clean (110)-oriented NiAl surface, Pt atom (in a molecule with no bond to the surface; bonded to 8 C) of intact adsorbed Pt(MeCp)Me3, coverage = 1.08/nm2 / r2SCAN+rVV10 / minimum bond distance r_min(Pt–C) 2.05 angstrom / length of the longest platinum–carbon bond 2.36 angstrom / vertical distance above the highest heavy atom of the adsorbate-free surface 5.2 angstrom